Computed values

We ran PET-OMat-S (machine-learned potential) on TiHfCN [P4/mmm] and found that its lowest optical phonon at the zone centre (negative if imaginary) is 224.8 cm⁻¹.

When PbZnPdRu [P4mm, no. 99] is calculated with MACE-MPA-0 (machine-learned potential), the lowest optical phonon at the zone centre (negative if imaginary) is 64.33 cm⁻¹.

When Al3Ga2NP4 [Cm, no. 8] is calculated with PBEsol, the lowest optical phonon at the zone centre (negative if imaginary) is 91.12 cm⁻¹.

When AgLi2P [P6_3/mmc, no. 194] is calculated with PBEsol, the lowest optical phonon at the zone centre (negative if imaginary) is 33.31 cm⁻¹.

We ran MACE-MPA-0+D3(BJ) (machine-learned potential) on SnCdLa2O6 [P2_1/c, no. 14] and found that its lowest optical phonon at the zone centre (negative if imaginary) is 61.23 cm⁻¹.

We ran PET-OMAD-S (machine-learned potential) on In5As3Sb2 [I-4m2, no. 119] and found that its lowest optical phonon at the zone centre (negative if imaginary) is 34.26 cm⁻¹.

We ran PET-MAD-S 1.6+D3(BJ) (machine-learned potential) on BiSbBr6 [C2, no. 5] and found that its lowest optical phonon at the zone centre (negative if imaginary) is 33.56 cm⁻¹.

When In2SeS [R3m, no. 160] is calculated with PET-OMat-S+D3(BJ) (machine-learned potential), the lowest optical phonon at the zone centre (negative if imaginary) is 38.21 cm⁻¹.